First-principles data

At the r²SCAN+rVV10//rev-vdW-DF2 level, the surface reaction Al(CH₃)₃F_ads → Al(CH₃)₃_ads + F_ads on single-crystal Pt(111) (remark: this method puts whole depositions too far uphill; a bond is so stretched that an adsorbate may be little more than its pieces) shows a reaction energy for separately adsorbed reactants and products of 1.82 eV.